First-principles data

α-cristobalite SiO₂(101) slab bearing 4.9 single silanols (≡Si-OH) per square nanometer of surface, band of the bend of OH bonded to Hf and Si (mixed with the Si-O stretch of OH bonded to Si; bend of OH bonded to Si; the higher in wavenumber of 2 such; 2 modes per cell) at the reacting site before the step Hf-O-H* + GaMe3 → Hf-O-GaMe2* + CH4 (earlier: HfCl4 binds at O-H and loses Cl as HCl, then H2O replaces the grafted group's Cl with OH, releasing HCl (three times)), 1.6 nm² surface cell
functional: DFT (PBEsol)
remark: not checked against measurements; rough, from few k-points
total in-plane IR intensity per cell (both components added): 430 km/mol